When Fe2GaGe (No. 225) is calculated with DFT-HSE06 (remark: without LO-TO splitting), the highest phonon wavenumber at q = 0 (without LO–TO splitting) is 254 cm-1.
We ran DFT-PBEsol on CaLaPdZn (F-43m) (remark: without LO-TO splitting) and found that its highest phonon wavenumber at q = 0 (without LO–TO splitting) is 178 cm-1.
When PdInSn (No. 216) is calculated with DFT-HSE06 (remark: without LO-TO splitting), the highest phonon wavenumber at q = 0 (without LO–TO splitting) is 146 cm-1.
When GaAl4P4Sb (No. 160) is calculated with DFT-PBEsol (remark: without LO-TO splitting), the highest phonon wavenumber at q = 0 (without LO–TO splitting) is 444 cm-1.